Simulation summary

According to r2SCAN+rVV10//PBE0-D3(BJ), the gas-phase reaction CH2NCCH → CHCNCH + H has a reaction enthalpy at 298 K of 396.6 kJ/mol. According to harmonic transition-state theory on rev-vdW-DF2, the reaction AlH2(CH3CH(CH3)O)* → AlH(CH3CH(CH3)O)* + H* on Al-terminated γ-TiAl(110) (remark: this method missed its lab check on barriers; the saddle has no imaginary mode on a rigid slab) has a log10 of the rate constant of the forward reaction in s⁻¹ at 200 °C of 12.7, a log10 of the rate constant of the forward reaction in s⁻¹ at 300 °C of 12.7, a log10 of the rate constant of the forward reaction in s⁻¹ at 400 °C of 12.7, a log10 of the reverse reaction rate per site in s⁻¹ at unit coverages and 300 °C of 8.3 and a log10 of the probability of reaction per surface impingement from the gas at 300 °C of 0.0.